Compound; Space group; Functional; Formation enthalpy [eV per atom]; experiment
nickel(II) niobate; Pbcn, #60; vdW-DF2; -2.59; -
yttrium vanadate; I41/amd, #141; PBEsol; -3.10; -
orthorhombic barium diiodide; -; revTPSS; -1.92; formation enthalpy = -602 kJ/mol (298 K)
Tl2S; R3; MS2; -0.30; Tl2S (R-3): formation enthalpy = -22.7 kcal/mol (298 K)
CeOs4P12; Im-3, #204; AM05; -0.70; -
rock-salt YbS; Fm-3m; RPBE; -2.00; formation enthalpy = -97.9 kcal/mol (298 K)
antifluorite Na2Se; Fm-3m; HSE06+D3; -1.24; formation enthalpy = -341.4 kJ/mol (298 K)
spinel ZnCr2S4; Fd-3m; HSEsol; -1.10; -
olivine lithium ferrophosphate; -; LDA; -2.15; formation enthalpy = -1616 kJ/mol, or -2.393 eV/atom (triphylite, 298 K)
Tl3CuNb2Se12; P21/c, #14; LAK; -0.55; -
rock-salt ScN; Fm-3m; PET-OMATPES (a learned potential that was trained on r2SCAN), at its own relaxed structure and not DFT's; -2.16; formation enthalpy = -67.5 kcal/mol
rubidium cobalt trifluoride; Pm-3m, #221; PBE+D3; -2.20; -